Computed values

At the r²SCAN+rVV10 level, NaLi2ScBr6 [C2] shows a V/N of 26.2 Å3/atom.
According to GGA-PBE, Cr1 F6 Mo1 [R-3] has a V/N of 14.0 Å3/atom.